| compound | symmetry | case | method | result |
|---|---|---|---|---|
| Hg4Ti2Te3S | P-3m1, trigonal | - | r²SCAN | crystal density 7.69 g/cm^3; decomposition energy ΔE_d (compound minus competing phases) 72 meV/atom; cohesive energy of the solid 2.65 eV per atom; DOS(E_F) 0.30 per eV per atom |
| W8Co8Si7 | Pm | no spin | r²SCAN | crystal density 12.31 g/cm^3; cohesive energy of the solid 6.03 eV per atom; DOS(E_F) 0.541 per eV per atom |